Simulation summary

At the PBEsol level, cubic MgCd3S4 (P-43m) (-0.8% equibiaxial strain in (001)) shows a volume of 24 Å³/atom.
According to PBEsol, LaMgGa2Al (I-4m2) has a bulk modulus of 69 GPa.